At the DFT-PBEsol level, IrRuO4 [Cmmm] (-2.4% biaxial strain parallel to (010)) shows a V/N of 10.1 A^3/atom.